Simulation summary

| formula | system | method | remark | result |
|---|---|---|---|---|
| TiN(100) (clean surface) | reaction Mo(cht)(CO)3 → Mo(cht)(CO)2* + CO* (Mo(cht)(CO)3 = tricarbonyl(cycloheptatriene)molybdenum) at a full inhibitor layer of acetic acid (bound by AcOH → C2H3O2* + ½ H2; 5.6 per nm²), less one molecule per cell,, 1.78 nm² cell | optB88-vdW//r²SCAN+rVV10 | not checked against measurements; a higher saddle may lie on the way; from a constrained structure, not a true saddle; its electronic state is in doubt | transition-state energy (relative to the separated reactants) -0.25 eV; activation barrier (from the adsorbed state) 1.00 eV; shift of the transition-state energy by the inhibitor (inhibited less uninhibited surface, each at its best site) 0.59 eV |
| low-density amorphous InGaZnO4 (4.75 g/cm³) | O atom (bonded to 1 In and 2 Zn; 1.84 Å from the defect) at interstitial H (charge +1; as a hydroxyl; nearest metals Zn at 2.5 Å, Ga at 2.6 Å, Zn at 2.6 Å, In at 2.6 Å and In at 2.8 Å) | HSE06 on r²SCAN geometries | such values missed their lab check; a learned potential made the glass | quadrupole coupling C_Q of ¹⁷O 3.62 MHz |